Simulation summary

At the ωB97M-V//r²SCAN+rVV10 level, tetrakis(dimethylamido)hafnium adsorbed on a full inhibitor layer of imidazole (bound by imidazole + OH* → C3H3N2* + H2O; 3.3 per nm²) on a-HfO2 slab with 6.7 surface OH per nm² (supercell area of 1.19 nm²) (remark: not checked against measurements; one patch of a glass that a learned potential made) shows a molecular adsorption energy (negative if bound) of -1.59 eV.